We ran r2SCAN on ZnO in the P63mc structure containing 8.8×10²⁰ cerium impurities per cubic centimeter on 2.08% of the zinc lattice positions (periodic array of neutral dopants, at the undoped r2SCAN lattice, site symmetry m) (remark: not checked against measurements; another form is close in energy, and other methods may prefer it; the relaxation didn't fully converge) and found that its average bond length around Ce is 2.225 Å, its minimum nearest-neighbour distance of Ce is 2.213 Å, its largest distance from Ce to a nearest neighbor is 2.252 Å, its Ce displacement from the substitutional site is 0.07 Å, its total magnetization per dopant atom is 0.93 μB and its average nearest-neighbor distance of the replaced atom in the undoped crystal is 1.973 Å.